r²SCAN+rVV10 run on a shorted capacitor of polar (Pca21) Hf0.5Zr0.5O2 (111) between Ru(0001) electrodes, 6 cation planes thick, ordered alloy, hcp Ru strained to fit the film, abrupt single-domain model, polarization counted from cubic fluorite, with La in place of all the outermost cations and 1/2 O removed for each outermost cation at its top interface, polarized away from the top interface, at the interface that the polarization points toward (remark: not checked against measurements) finished: 2D density of O(film)···Ru(electrode) close contacts = 6.6 per nm², shortest distance from a film oxygen atom to an electrode ruthenium atom = 2.04 angstrom, average O(film)–Ru(electrode) bond length = 2.08 angstrom, 2D density of Zr(film)···Ru(electrode) close contacts = 17.7 per nm², shortest distance from a film zirconium atom to an electrode ruthenium atom = 2.97 angstrom, average Zr(film)–Ru(electrode) bond length = 3.42 angstrom